Sc₄GeO₈ (space group C2/m) was studied in DFT (PBEsol), where its incompressibility equals 132 GPa.
Within DFT (PBEsol), Ba₂Ir₂CoRhB₄ (space group C222) (remark: doubtful: it relaxed to a cell whose proportions differ from the given one's by over 8%) is found to have an incompressibility of 106 GPa.
Within DFT (PBEsol), CGeSi₄ (space group Imm2) is found to have an incompressibility of 110 GPa.
Cs₄Na₂Li₂Te₃Se (space group Fmm2) was studied in DFT (PBEsol), where its incompressibility equals 17 GPa.
Within rVV10, ScClI₂ (space group C2/m) is found to have an incompressibility of 14 GPa.
Sn₃Si₆C (space group Imm2) was studied in r2SCAN meta-GGA, where its incompressibility equals 82 GPa.
Within DFT (PBEsol), MgHgTe2 (space group Pmn21) is found to have an incompressibility of 39 GPa.
Within DFT (PBEsol), NbRhPtPd (space group I-4m2) is found to have an incompressibility of 263 GPa.
the potassium sodium indium bromide KNaIn₂Br₄ (space group P2/m) was studied in DFT (PBEsol), where its incompressibility equals 19 GPa.
Within rVV10, Na₂ThBrCl₅ (space group Cm) is found to have an incompressibility of 14 GPa.
Within DFT (PBEsol), Ag₂HgBr₂I₂ (space group P1) is found to have an incompressibility of 14 GPa.
CsKPdO2 (space group C2/m) was studied in MACE-MPA-0 (machine-learned potential), where its incompressibility equals 38 GPa.
Within r2SCAN meta-GGA, the magnesium manganese phosphide MgMn₂P₂ (space group P3̄m1) (remark: doubtful) is found to have an incompressibility of 68 GPa.
Within DFT (PBEsol), MgZn₃S₃Te (space group P3m1) is found to have an incompressibility of 63 GPa.
the nickel platinum boride Ni₂PtB₃ (space group C2/m) was studied in PET-OMat-S (machine-learned potential), where its incompressibility equals 185 GPa.
YInCO (space group R-3m) was studied in HSE12, where its incompressibility equals 143 GPa.
AgCu₂ intermetallic (space group P6₃/mmc) was studied in HSE06 hybrid DFT, where its incompressibility equals 108 GPa.
In₄GaAs₂Bi₃ (space group R3m) was studied in DFT (PBEsol), where its incompressibility equals 43 GPa.
HfAuAl intermetallic (space group P6₃/mmc) was studied in PET-MAD-S 1.6 (machine-learned potential), where its incompressibility equals 131 GPa.
Zr₃O₂S (space group P6₃/mmc) was studied in MACE-MPA-0 (machine-learned potential), where its incompressibility equals 203 GPa.
Within DFT (PBEsol), MoRu₂RhAl₂ intermetallic (space group P4mm) is found to have an incompressibility of 244 GPa.
Within EAM (force field), WPd₂Ag intermetallic (space group P4/mmm) is found to have an incompressibility of 127 GPa.
Ta₆CSb (space group R3̄) was studied in DFT (PBEsol), where its incompressibility equals 208 GPa.
ZrRu2Ge (space group P4/mmm) was studied in GAM, where its incompressibility equals 197 GPa.
Ca₃In₂Ga intermetallic (space group Cmmm) was studied in DFT (PBEsol), where its incompressibility equals 39 GPa.
Within DFT (PBEsol), Cu3Au-type TiIr₃ is found to have an incompressibility of 328 GPa.
Within DFT (PBEsol), WNi₂ intermetallic (space group Immm) is found to have an incompressibility of 279 GPa.
Within DFT (PBEsol), the aluminum tungsten carbide AlW₂C₂ (space group Immm) is found to have an incompressibility of 259 GPa.
Within DFT (PBEsol), TiWNi₂Zn₂ intermetallic (space group P3̄m1) is found to have an incompressibility of 190 GPa.
Sn2Ta3SbO12 (space group P1) was studied in MACE-MPA-0 (machine-learned potential), where its incompressibility equals 98 GPa.
Within BLYP, the rubidium potassium sodium antimonide RbKNaSb (space group P6₃mc) is found to have an incompressibility of 11 GPa.
Within DFT (PBEsol), AlGaN2 (space group Pmn21) is found to have an incompressibility of 196 GPa.